Simulation summary

bare (100) face of Mo, recoil ejection of Mo from the surface, single trajectory, 6.766 eV recoil of the topmost Mo atom along the outward surface normal, 9 Mo–Mo bonds to the substrate, cell area 0.79 nm², T = 0 K by r2SCAN molecular dynamics → kinetic energy of the molybdenum atom's motion normal to the surface at 167.36 fs into the trajectory 0.66 eV, kinetic energy of the molybdenum atom's motion normal to the surface at 209.36 fs into the trajectory 0.46 eV, kinetic energy of the molybdenum atom's motion normal to the surface at 269.36 fs into the trajectory 0.32 eV